Computed values

crystal	symmetry	case	method	D(E) averaged from about 0.2 eV below to about 0.2 eV above EF [states/eV per atom]	Fermi velocity averaged over the Fermi surface [10⁵ m/s]	DOS spin polarization near EF [%]	maximum atom-resolved spin moment [μB]
TiCrN2	P4/mmm, No. 123	(110) in-plane biaxial strain of +2.4%	optB86b-vdW	0.383	5.074	-5.81	2.374